Calculated properties

Compound; Case; Functional; Bader charge of Cu (ground state) [e]; Bader charge of Cu (with the core hole, counting its charge) [e]
bare Cu(100); "surface Cu atom (bonded to 8 Cu, and to N of the adsorbate; 0.1 Å above the adsorbate-free surface's top heavy atom) beside intact adsorbed NH3, coverage 0.99 per nm²"; r2SCAN on r2SCAN+rVV10 geometries; 0.18; 0.68